First-principles data

At the DFT (LDA) level, a (001)-cut slab of Sb5Sc4Ti (thickness ≈ 14 Å, indexed as {100} in the underlying cubic cell, Y substituted for the outermost Sc) shows a work function Φ of 4.20 eV.